Calculated properties

[r2SCAN+rVV10] ordered Ga0.5Al0.5Sb (P-4m2), interstitial Mo atom, ordered alloy: Q_Bader(Mo), q = +2 = 0.33 e, Q_Bader(Mo), q = +1 = 0.11 e, Q_Bader(Mo), q = 0 = -0.04 e
[HSE06+D3(BJ)//r2SCAN+rVV10] a 4-atom Nb cluster on bare GaN(10-10), lowest form found, unreacted with the surface (remark: the same calculation in r2SCAN+rVV10 missed its lab check; the intact adatom is only metastable; the flat form isn't level): energy gain per atom on clustering of isolated adatoms (positive if clustering is favourable) = 0.58 eV
[HSE06 hybrid DFT] stibnite Sb2S3 (Pnma), interstitial Pt: nearest-neighbour Pt–S distance, charge state +4 = 2.40 Å, nearest-neighbour Pt–S distance, charge state +2 = 2.34 Å, nearest-neighbour Pt–S distance, charge state 0 = 2.20 Å, nearest-neighbour Pt–S distance, charge state -2 = 2.41 Å
[DLPNO-CCSD(T)/CBS//B3LYP-D4 plus ωB97M-V/SMD solvation] HF2⁻-mediated Si–N bond scission in the SiCN model cluster SiF3-NHCH3 in water, 1 M etchant, 3 more waters treated explicitly, associative channel (remark: this method missed its lab check): TS4 Gibbs energy ΔG referenced to the separate reactants at 25 °C (Si–N bond rupture) = -56.2 kJ/mol, ΔG of the product complex vs. separated reactants (25 °C) = -108.1 kJ/mol
[DD-r2SCAN] 4H-SiC (P63mc), Cl-C pair (Cl_C–C_Si), hexagonal (h) C site and quasicubic (k) Si site, spin moment 0 μB (q = +3) and 1 μB (q = +2), metastable at q = +2 (remark: such values missed their lab check): emission bandwidth at 0 K for electron capture by a center of charge +3 = 0.41 eV, PL FWHM (0 K, hole capture, initial charge +2) = 0.45 eV
[r2SCAN meta-GGA] WN (Pm-3m), interstitial Ga atom: QTAIM atomic charge q(Ga) = 1.79 e, atomic magnetic moment of gallium = 0 μB, relaxation volume ΔV_rel = 8.9 Å3, shortest gallium-nitrogen distance = 2.02 Å
[r2SCAN meta-GGA] TiB2 (P6/mmm), Sc migration by the vacancy mechanism, on Ti's site, paired with a vacancy of Ti: Bader charge on Sc at the saddle point = 1.55 e, transition-state scandium magnetic moment = 0 μB, relaxation volume at the saddle point = 8.2 Å3, nearest scandium-boron distance at the transition state = 2.39 Å, nearest scandium-titanium distance at the transition state = 3.00 Å
[rev-vdW-DF2] CO2 adsorbed on O-precovered Ru(10-15) with 14.8 O atoms per nm², 1.35 nm² surface supercell (remark: the search may have missed a lower arrangement of the layer): Bader net charge Q_ads = 0.03 e, ΔΦ_ads = -0.37 eV, maximum harmonic vibrational wavenumber of the adsorbate = 2329 cm⁻¹
[r2SCAN meta-GGA] Ge-doped wurtzite ZnO with Ge on 2.08% of cation sites and charge-compensating vacancies on 2.08% of cation sites, unstressed, disorder represented by a single Zn46GeO48 quasirandom cell (remark: not checked against measurements): kt² = 7.8 %
[HSE06 hybrid DFT] macedonite (TiPbO3), interstitial Ag atom, using elemental reference phases for the atomic chemical potentials (remark: a lower state may be missing; not checked against measurements): defect formation energy with EF halfway between the VBM and CBM = 3.31 eV, most stable charge state with the Fermi level at midgap = 1 e, formation energy in the +3 charge state with the Fermi level at the valence band maximum = 0.66 eV, formation energy in the +1 charge state with the Fermi level at the valence band maximum = 1.76 eV
[HSE06-D3(BJ)//r2SCAN+rVV10] GaAs(110) clean surface, reaction Sb2(g) → Sb2* (adsorption of a growth species), surface cell area 1.35 nm² (remark: not checked against measurements): energy of the adsorbed system relative to the separated surface and adsorbate = -2.27 eV
[r2SCAN meta-GGA] interstitially incorporated Ru in amorphous TeO2, in charge state 0, mean value across supercells (remark: a learned potential made the glass): Bader atomic charge of Ru at the migration starting point = 1.02 e, total spin magnetic moment at the initial NEB endpoint = 0.0 μB, distance from Ru to its nearest atom at the start of migration = 2.04 Å, E_strain(IS) of the amorphous host, migration = 5.22 eV
[rev-vdW-DF2] H in a subsurface interstitial site below the Ni-terminated (100) face of Ni2Si in the δ phase, axes b < a < c, H adlayer of 9.6 atoms/nm² (5 per cell), minimum-energy site ≤ 2.15 Å deep for the most weakly bound atom, with the rest left on the surface: signed vertical distance of H above the clean slab's top atoms = -1.54 Å, minimum H–Ni interatomic distance = 1.67 Å, minimum H–Si interatomic distance = 1.94 Å, distance between H and its nearest H neighbour in the adsorbed layer = 2.50 Å, atoms-in-molecules (AIM) charge of hydrogen = -0.20 e
[rev-vdW-DF2] formation of one gas-phase Zn2Br4 molecule from 2 formula units of solid ZnBr2, framework structure with I41/acd symmetry and 16 formula units per primitive cell (remark: this method missed its lab check on differences between like compounds; probably too high, as the crystal has no thermal expansion or disorder): entropy change from crystal to vapour at 298 K and a pressure of 1 bar = 219 J/(mol K)
[GGA-PBEsol] wurtzite GaN with Ca on 18.8% of the cation sites and compensating vacancies on 6.25% of the N sites, stress-free, one quasi-random Ga39Ca9N45 cell, single domain (remark: not checked against measurements; the gap is narrow, which makes responses unsure): second-order elastic constant C11 = 221 GPa, second-order elastic constant C12 = 99 GPa, second-order elastic constant C13 = 80 GPa, second-order elastic constant C33 = 225 GPa, second-order elastic constant C44 = 60 GPa
[HSE06 on r2SCAN geometries] amorphous In-Zn-O with In:Zn = 2:1, O atom (bonded to 2 In and 2 Zn; 3.70 Å from the defect) at an O vacancy (charge +2; the missing O was bonded to 3 In; nearest metals In at 1.9 Å, In at 2.2 Å, In at 2.5 Å, In at 3.0 Å and In at 3.2 Å) (remark: such values missed their lab check; a learned potential made the glass): ¹⁷O QCC (C_Q) = -3.03 MHz
[DD-PBE0 on HSE06 geometries] monoclinic HfO2 (P21/c), S on O's site next to S on O's site, charge -1, spin 1/2, on the O site with 3 Hf at a mean 2.08 Å and the O site with 3 Hf at a mean 2.08 Å, about C1 symmetry, nucleus: Hf with 7 O at 2.04 to 2.28 Å, 3.35 Å from the atom with the most spin (remark: hardly checked against measurements for such a metal; the orbital term is left out, and may be large; the isotropic part lacks core polarization): ¹⁷⁷Hf isotropic hyperfine parameter a_iso = -7.64 MHz, dipolar ¹⁷⁷Hf hyperfine coupling constant T (A∥ = a_iso + 2T) = 1.72 MHz
[r2SCAN+rVV10] NF3 adsorbed on hydroxylated β-Ga2O3(010), with 5.8 terminal OH and 5.8 bridging OH per nm², coverage 0.73 per nm², intact (remark: at best metastable, as a reacted form is lower in r2SCAN+rVV10): length of the shortest O-H···N H-bond, measured from the surface H atom to the acceptor = 2.11 Å, largest F-N bond length change, adsorbed minus free molecule = 0.026 Å
[RPBE//r2SCAN+rVV10] initially bare CoSi2(111), ending in a Si-Co-Si trilayer, after adsorbing 0.9 N per nm², reaction NH3(g) → N(surface) + 3/2 H2(g), 1.10 nm² cell (remark: not checked against measurements; a rebuilt layer, which a real surface needn't reach; r2SCAN+rVV10's magnetism here may be an artefact): mean reaction energy between zero coverage and this coverage = 1.19 eV
[harmonic transition-state theory on RPBE//rev-vdW-DF2] reaction Al(CH3CH(CH2)CH3)3* + Ni(tmeda)Cl2* → Al(CH3CH(CH2)CH3)3Cl* + Ni(tmeda)Cl* on Al-terminated NiAl(100), tmeda: tetramethylethylenediamine (remark: only an estimate, as no saddle converged): log₁₀(k1/s⁻¹), forward step, per site with θ = 1 for each adsorbed reactant, T = 200 °C = 1.7, log₁₀(k1/s⁻¹), forward step, per site with θ = 1 for each adsorbed reactant, T = 300 °C = 3.9, log₁₀(k1/s⁻¹), forward step, per site with θ = 1 for each adsorbed reactant, T = 400 °C = 5.5, log10 of the backward rate constant in site⁻¹ s⁻¹ at 300 °C and unit coverages = 1.2
[ωB97M-V/SMD//B3LYP-D4 with no outer waters] [Hf(C7H4O3)(H2O)6]²⁺ dissolved in water, square antiprismatic, singlet, ligand bound by 1 carboxyl O and 1 phenolic O; ligand, in any protonation state: salicylate: HOMO level = -8.657 eV, LUMO level (possibly a diffuse orbital) = 0.335 eV, implicit solvation energy = -1040.9 kJ/mol, magnitude of the dipole moment with the center of mass as origin = 27.63 D
[r2SCAN with semicore states] amorphous In-Ga-Zn-O (In:Ga:Zn = 1:2:1), O atom (bonded to 1 In, 1 Ga and 2 Zn at 1.89 to 2.30 Å), melt-quench model no. 7, without defects (remark: such values missed their lab check; a learned potential made the glass): ¹⁷O QCC (C_Q) = -3.42 MHz
[r2SCAN+rVV10] hexagonal La2O3(0001) + 11.6 HF/nm² (adsorbed on the bare surface), surface unit cell of 1.20 nm² (remark: a rebuilt layer, which a real surface needn't reach): pre-modification mean Bader charge, lifted surface La bonded to 4 added F = 2.09 e, mean Bader charge on the modified surface, lifted La bonded to 4 added F = 2.31 e, initial mean length of the La–O back bonds that survive modification, for surface La that ends up lifted and bonded to 4 added F = 2.471 Å, average post-modification La–O bond distance over the unbroken backbonds of lifted surface La coordinated to 4 added F = 2.579 Å
[HSE06 on r2SCAN geometries] amorphous In-Ga-Zn-O (In:Ga:Zn = 1:1:2), O atom (bonded to 1 In and 2 Zn; 2.53 Å from the defect) at an O vacancy (charge +2; the missing O was bonded to 2 In and 2 Zn; nearest metals Zn at 2.3 Å, In at 2.3 Å, In at 2.3 Å, Zn at 2.8 Å and Zn at 3.2 Å) (remark: such values missed their lab check; a learned potential made the glass): ¹⁷O QCC (C_Q) = -4.13 MHz
[LC-ωPBE-D3(BJ)/SMD//B3LYP-D4] aqueous-phase Si-Si bond-breaking reaction of HF2⁻ with SiH2-SiH2 in cyclic SiH2(SiH2)5 (a model compound for amorphous Si), 1 M etchant, 3 more waters treated explicitly, associative channel (remark: this method missed its lab check): Gibbs free energy of the reactant complex relative to the separated reactants at 25 °C = 28.2 kJ/mol, Gibbs energy change at 25 °C on going from the separated reactants to transition state 1 (Si-F formation accompanied by 2 H transfers) = 76.3 kJ/mol, free energy of intermediate 1 (adduct) at 25 °C with respect to the separated reactants = 69.0 kJ/mol, ΔG of the second intermediate vs. separated reactants (bond broken, new group bound to the center, 25 °C) = 112.9 kJ/mol, ΔG(TS3, 2 H transfers) vs. separated reactants at 25 °C = 118.9 kJ/mol, ΔG of the product complex vs. separated reactants (25 °C) = -39.6 kJ/mol
[HSE06 hybrid DFT] h-BN, Si-C pair (Si_B–C_B), at the measured lattice, charge +1, spin 1/2, about C1 symmetry, nucleus: N with 1 C at 1.34 Å, 1 B at 1.48 Å and 1 Si at 1.74 Å, 1.74 Å from the atom with the most spin: a_iso(¹⁴N) = 25.0 MHz, ¹⁴N anisotropic hyperfine constant b (A∥ = a + 2b) = 2.34 MHz, ¹⁴N quadrupole coupling constant e²qQ/h = 2.32 MHz, EFG asymmetry parameter η = 0.88, ∫(ρ↑ − ρ↓) dV over the atom's Voronoi cell = 0.045 electrons, integrated s spin density inside the atomic PAW sphere = 0.008 electrons
[GGA-PBEsol] low-cristobalite SiO2(101) (single-silanol coverage: 4.9 nm⁻²), band of the bend of OH bonded to Si (mixed with the Si-O stretch of OH bonded to Si; motion of the slab's own bonds; 2 modes per cell) at the reacting site before the step O-H* + HfCp(NMe2)3 → O-Hf(C5H5)(NMe2)2* + HNMe2, 1.6 nm² supercell (remark: not checked against measurements): out-of-plane IR intensity per cell = 17 km/mol
[RPBE//rev-vdW-DF2] NH2NH adsorbed on Ir(211) precovered with 1.6 hfac per nm², 1.82 nm² cell, hfac: hexafluoroacetylacetonate (remark: the same calculation in rev-vdW-DF2 missed its lab check on clean surfaces; the clean surface's cell may differ in width): ΔΔE_ads vs. clean surface (positive = weaker binding) = -0.41 eV
[r2SCAN meta-GGA] Ti2CN (I41/amd), In diffusion via vacancies, ordered alloy, substitutional on the Ti site, paired with a Ti vacancy: Bader charge on In at the saddle point = 1.54 e, transition-state indium magnetic moment = 0 μB, relaxation volume at the saddle point = 11.4 Å3, nearest indium-nitrogen distance at the transition state = 2.18 Å, nearest indium-carbon distance at the transition state = 2.22 Å
[G0W0@ωB97X-D3(BJ)//ωB97X-D3(BJ)] gaseous Sb(tBu)Cl2, name: (tert-butyl)dichloroantimony (remark: not checked against measurements): binding energy of occupied level 8, counted from the highest, with levels of like energy grouped = 13.3 eV, binding energy of occupied level 9, counted from the highest, with levels of like energy grouped = 13.5 eV, binding energy of occupied level 10, counted from the highest, with levels of like energy grouped = 14.2 eV, binding energy of occupied level 11, counted from the highest, with levels of like energy grouped = 15.5 eV, binding energy of occupied level 12, counted from the highest, with levels of like energy grouped = 15.6 eV, binding energy of occupied level 13, counted from the highest, with levels of like energy grouped = 17.4 eV
[HSE06 on r2SCAN geometries] amorphous In-Ga-Zn oxide (In:Ga:Zn = 1:3:6), Ga atom (bonded to 4 O; 2.59 Å from the defect) at interstitial H (charge -1; as a hydroxyl; nearest metals Zn at 2.3 Å, Zn at 2.5 Å, Ga at 2.6 Å, Ga at 2.6 Å and Zn at 2.7 Å) (remark: such values missed their lab check; a learned potential made the glass; it may ionize in a larger cell; metals trap two of the electrons, and in HSE06 such forms are almost never as stable as charge +1): quadrupole interaction constant C_Q of the ⁷¹Ga nucleus = -19.1 MHz
[transition-state theory on rev-vdW-DF2 with r2SCAN+rVV10's prefactor] single Na adatom on clean Ge(100)-p(2×2) with buckled dimers (remark: the same calculation in r2SCAN+rVV10 missed its lab check on barriers; it lies within the top layers, so is no ordinary adatom): single-path hopping rate in the second most favourable direction at 25 °C = 1.5e+08 s⁻¹, single-path hopping rate in the second most favourable direction at 100 °C = 9.4e+08 s⁻¹, single-path hopping rate in the second most favourable direction at 250 °C = 7.6e+09 s⁻¹, single-path hopping rate in the second most favourable direction at 400 °C = 2.4e+10 s⁻¹